DFT results

Calculations on the recoil ejection of Br from the surface of clean Mo(110) surface after addition of 10.7 Br/nm² (outermost Br atom with 1 Br-Mo bond to the surface, recoil along the outward surface normal, 0.84 nm² cell, 0 K) with r²SCAN molecular dynamics (remark: not checked against measurements; the fragment may still share charge with the slab where its flight was stopped) yield an estimated residual outward kinetic energy of Br after escape, for a recoil energy of 2.502 eV of 0.09 eV.